Simulation summary

r2SCAN run on PdNi2B (Cmcm), (001) surface, 10.0 Å film finished: work function = 4.1 eV